First-principles data

reaction Ru(cymene)* + O* → Ru* + cyclo[C(CH(CH3)2)CH(O)CHC(CH3)CHCH]* on Ru(0001), cymene: p-cymene / harmonic transition-state theory on optB88-vdW//rev-vdW-DF2 (remark: the same calculation in rev-vdW-DF2 missed its lab check on barriers; the saddle is only one stage's, and another may be higher; DFT didn't follow the whole path) / log10 of the forward rate constant in s⁻¹ (200 °C, per site at unit coverages) -10.7 / log10 of the forward rate constant in s⁻¹ (300 °C, per site at unit coverages) -6.8 / log10 of the forward rate constant in s⁻¹ (400 °C, per site at unit coverages) -4.0 / log10 of the backward rate constant in s⁻¹ (300 °C, per site at unit coverages) 5.9